Computed values

hexagonal ordered W0.25Mo0.75N (space group #187), [11-20]–[1-100] shear strain: +3.38% / WC / D(E) averaged from about 0.2 eV below to about 0.2 eV above E_F: 0.375 states/eV per atom
fcc Al / DFT (LDA) / D(E) averaged from about 0.2 eV below to about 0.2 eV above E_F: 0.406 states/eV per atom / avg. Fermi velocity v_F: 14.54 10⁵ m/s / VRH Young's modulus: 99.00 GPa [experiment: Young's modulus = 70 GPa (thin rod)]
orthorhombic ZrHfN (space group #31) / DFT-r2SCAN / D(E) averaged from about 0.2 eV below to about 0.2 eV above E_F: 0.407 states/eV per atom
FePtNi2 (space group R-3m) / r2SCAN+rVV10 / D(E) averaged from about 0.2 eV below to about 0.2 eV above E_F: 1.003 states/eV per atom / avg. Fermi velocity v_F: 3.430 10⁵ m/s / electron spin polarization in an energy window around E_F: -69.23 % / maximum local spin moment: 3.061 μB